First-principles data

TiRhSr2O6 in C2/m, monoclinic was studied in r2SCAN, where its Ti–O nearest-neighbor distance equals 1.94 angstrom, its Rh–O nearest-neighbor distance equals 1.98 angstrom and its Sr–O nearest-neighbor distance equals 2.61 angstrom. Within r2SCAN, CuPd2P in Pnma, orthorhombic is found to have a 4d orbital population per Pd atom (occupied states) of 9.2, an occupied Pd 4d band centre relative to EF of -3.61 eV, a 3d orbital population per Cu atom (occupied states) of 9.7, an occupied Cu 3d band centre relative to EF of -3.03 eV, a 3p orbital population per P atom (occupied states) of 3.7 and an occupied P 3p band centre relative to EF of -5.45 eV. Within r2SCAN, AlGa3IrSr in Pmma, orthorhombic is found to have a resistivity × MFP, worst axis of 31.1 ×10⁻¹⁶ Ω m². OsLiNaBr6 in P-31c, trigonal was studied in r²SCAN+rVV10, where its average volume per atom equals 26.5 Å³ per atom. Within r2SCAN, Li3RbSe2 in C2/m, monoclinic is found to have an electron effective mass mn* (density of states) of 0.31 m0, a Nc at 300 K of 4.4e+18 cm⁻³, a ΔE to next CB of 1.02 eV, an effective mass (holes) of 1.6 m0, a hole DOS effective mass of 5.3 m0 and a VB effective density of states at 300 K of 3e+20 cm⁻³. Within r2SCAN, SrScO(AsO4) in C2/c is found to have a rate of change of the band gap with pressure of 13.9 meV/GPa, a calculated change in band gap per unit volumetric strain of -1.32 eV, a calculated rate of change of the minimum vertical gap with the natural logarithm of volume of -1.32 eV and a bulk modulus of elasticity of 95.5 GPa. FeMnVTi in P4mm, tetragonal was studied in r2SCAN, where its normalized volume derivative of the magnetic moment, (V/M)(dM/dV) equals 2.70 and its bulk modulus of elasticity equals 86.3 GPa. Within r2SCAN, Ag5LaF8 in I-4m2, tetragonal is found to have a mean Bader charge on silver atoms of 0.75 e, a mean Bader charge on lanthanum atoms of 2.37 e and a mean Bader charge on fluorine atoms of -0.76 e. Au2CaGe in Cmcm, orthorhombic was studied in r2SCAN, where its mean Bader charge on calcium atoms equals 1.44 e, its mean Bader charge on gold atoms equals -0.74 e and its mean Bader charge on germanium atoms equals 0.05 e. Mo10Si5P in I422, tetragonal was studied in r2SCAN, where its plasma frequency ωp equals 3.48 eV, its root mean square (RMS) electron velocity on the Fermi surface equals 3.21 ×10⁵ m/s, its ρλ equals 13.9 ×10⁻¹⁶ Ω m², its ωp,min equals 3.46 eV, its ωp,max equals 3.53 eV and its ρ0λ along the best axis equals 13.1 ×10⁻¹⁶ Ω m². Within r²SCAN+U+rVV10, MnCo3O8 in R-3m, rhombohedral is found to have a main component Vzz of the EFG tensor at Co of 13.0 ×10²¹ V/m², an asymmetry parameter of the electric field gradient at Co of 0.41, a size of the Co NMR quadrupolar coupling CQ of 132 MHz, a highest NQR transition frequency for Co of 27.8 MHz, a main component Vzz of the EFG tensor at Mn of 2.39 ×10²¹ V/m² and an asymmetry parameter of the electric field gradient at Mn of 0.27. CaSn5 in Cmmm was studied in r2SCAN, where its volume-normalised absorption cross-section of a small spherical particle in water over 400–700 nm equals 11 μm²/μm³ and its volume-normalised absorption cross-section of a small spherical particle in water over 700–1350 nm equals 2.1 μm²/μm³. Within r²SCAN+rVV10, Y4SbSe3 in I4/mmm is found to have a reflectivity for light of wavelength 450 nm of 19 %, a reflectivity for light of wavelength 550 nm of 11 %, a reflectivity for light of wavelength 633 nm of 28 % and a reflectivity for light of wavelength 650 nm of 38 %. PbPF7 in P-1, triclinic was studied in r²SCAN+rVV10, where its Bader volume averaged over Pb sites equals 20.6 Å3, its Bader volume averaged over P sites equals 2.1 Å3 and its Bader volume averaged over F sites equals 12.3 Å3. Within r²SCAN+rVV10, FeCoS2 in Aem2, orthorhombic is found to have an elastic stiffness C11 of 94.2 GPa, an elastic stiffness C12 of 34.4 GPa, an elastic stiffness C13 of 14.3 GPa, an elastic stiffness C22 of 110 GPa, an elastic stiffness C23 of 21.5 GPa and an elastic stiffness C33 of 30.4 GPa. Within r2SCAN, MnTaSi in Amm2, orthorhombic is found to have a 5d orbital population per Ta atom (occupied states) of 4.2, an occupied Ta 5d band centre relative to EF of -2.70 eV, a 3d orbital population per Mn atom (occupied states) of 5.8, an occupied Mn 3d band centre relative to EF of -2.30 eV, a 3p orbital population per Si atom (occupied states) of 3.1 and an occupied Si 3p band centre relative to EF of -3.98 eV.